ensemble Monte Carlo (on r2SCAN's valleys corrected by HSE06) predicts that BiSnO2Br in I4mm has an average electron transit velocity for the first 50 nm traveled in a 100 kV/cm field of 1.13 10⁷ cm/s and a drift velocity of electrons in an electric field of 100 kV/cm of 1.21 10⁷ cm/s.
ensemble Monte Carlo (on r2SCAN's valleys corrected by HSE06, with an input set by hand) gives ordered Mg0.5Hg0.5Se in P-4m2 (bands: hse06, direction: fastest, kelvin: 300, field: 100, length: 50, screening: 0.037) (remark: with an input chosen by hand) an average electron transit velocity for the first 50 nm traveled in a 100 kV/cm field of 3.85 10⁷ cm/s and an electron mobility parallel to the electric field (Monte Carlo) of 1100 cm²/Vs.
ensemble Monte Carlo (on r2SCAN's valleys corrected by HSE06) gives Zn3TeSe2 in Cc an average electron transit velocity for the first 50 nm traveled in a 100 kV/cm field of 3.59 10⁷ cm/s and a drift velocity of electrons in an electric field of 100 kV/cm of 0.72 10⁷ cm/s.
ensemble Monte Carlo (on r2SCAN's valleys corrected by HSE06) predicts that ordered Cd0.25Zn0.75S in P-43m has an average electron transit velocity for the first 50 nm traveled in a 100 kV/cm field of 2.21 10⁷ cm/s and a drift velocity of electrons in an electric field of 100 kV/cm of 1.57 10⁷ cm/s.
ensemble Monte Carlo (on r2SCAN's valleys corrected by HSE06) gives ordered Mg0.4Zn0.6Se0.2S0.8 in Cm (bands: hse06, direction: fastest, kelvin: 300, field: 100, length: 50) an average electron transit velocity for the first 50 nm traveled in a 100 kV/cm field of 1.89 10⁷ cm/s and an electron mobility parallel to the electric field (Monte Carlo) of 410 cm²/Vs.
ensemble Monte Carlo (on r2SCAN's valleys corrected by HSE06, with an input set by hand) predicts that CaGa2P2 in P63/mmc (bands: hse06, direction: fastest, kelvin: 300, field: 100, length: 50, alpha: 0) (remark: with an input chosen by hand) has an average electron transit velocity for the first 50 nm traveled in a 100 kV/cm field of 1.59 10⁷ cm/s and an electron mobility parallel to the electric field (Monte Carlo) of 340 cm²/Vs.
ensemble Monte Carlo (on r2SCAN's valleys corrected by HSE06) gives BaSrMgAs2 in Cmc2_1 an average electron transit velocity for the first 50 nm traveled in a 100 kV/cm field of 1.77 10⁷ cm/s and a drift velocity of electrons in an electric field of 100 kV/cm of 1.00 10⁷ cm/s.
ensemble Monte Carlo (on r2SCAN's valleys corrected by HSE06, with an input set by hand) gives ordered Ga0.5Al0.5N in P3m1 (bands: hse06, direction: fastest, kelvin: 300, field: 100, length: 50, height: 2.29) (remark: with an input chosen by hand) an average electron transit velocity for the first 50 nm traveled in a 100 kV/cm field of 1.89 10⁷ cm/s and an electron mobility parallel to the electric field (Monte Carlo) of 1500 cm²/Vs.
ensemble Monte Carlo (on r2SCAN's valleys corrected by HSE06) predicts that AgBS2 in I-42d has an average electron transit velocity for the first 50 nm traveled in a 100 kV/cm field of 1.81 10⁷ cm/s and a drift velocity of electrons in an electric field of 100 kV/cm of 1.62 10⁷ cm/s.